| Crystal | Space group | Case | Functional | Remark | a_iso(¹¹B) [MHz] | A_dip(¹¹B) (A∥ = A_iso + 2A_dip) [MHz] |
|---|---|---|---|---|---|---|
| cubic boron nitride | - | C–vacancy complex (C_B–V_N), charge +1, spin 1/2, about C3v symmetry, nucleus: B with 4 N at 1.56 to 1.57 Å, 5.25 Å from the atom with the most spin, mean of 3 alike | HSE06 | in a test radical the isotropic part was over 25% off the all-electron value | 2.74 | 0.53 |
| wurtzite aluminium nitride | No. 186 | B–Y complex (B_Al–Y_Al), charge -1, spin 1/2, about Cs symmetry, nucleus: B with 3 N at 1.52 to 1.59 Å and 2 Al at 2.38 to 2.39 Å, part of the defect and with the most spin | HSE06 | in a test radical the isotropic part was over 25% off the all-electron value | 82.5 | 30.9 |